DFT results

According to TASK, LiRhSe2 (space group R3m) has an electron band mass of 0.55 m0.
At the PBEsol level, AsPRh2Zr2 (space group P-4m2) (remark: doubtful) shows an electron band mass of 0.38 m0.
At the PBEsol level, BaBiRb (space group P4/nmm) shows an electron band mass of 0.21 m0.
According to r2SCAN, Ba2CaSb2 (space group P-3m1) has an electron band mass of 0.40 m0.
According to r2SCAN+rVV10, SnHgZn3S3Te2 (space group Cm) has an electron band mass of 0.63 m0.
According to r2SCAN+D3(BJ)-ATM, Hf2H4SeS3 (space group Cm) (remark: doubtful) has an electron band mass of 0.62 m0.
At the r2SCAN level, CdCu2STe3Ti (space group Cm) shows an electron band mass of 0.80 m0.
According to PBEsol, Cs2HgTe2 (space group I4/mmm) has an electron band mass of 0.40 m0.
According to OFR2, AgS2Y (space group I41/amd) has an electron band mass of 0.27 m0.
According to BEEF-vdW, Hf4ZrS6Se4 (space group P3m1) has an electron band mass of 0.65 m0.
According to r2SCAN+D3(BJ)-ATM, Be3S5Zn2 (space group R3m) has an electron band mass of 0.40 m0.
At the r2SCAN level, Br4CsLi3 (space group Pm-3m) shows an electron band mass of 0.40 m0.
At the rVV10 level, GaS3Sb3SeTe2 (space group Cm) shows an electron band mass of 0.25 m0.
At the PBEsol level, BaMg2Sb4Sr3 (space group Cm) shows an electron band mass of 0.31 m0.
At the mTASK level, Cs3LiMoWO8 (space group P3m1) (remark: doubtful) shows an electron band mass of 5.86 m0.
At the LDA level, Al2MgSSe3 (space group Cm) shows an electron band mass of 0.27 m0.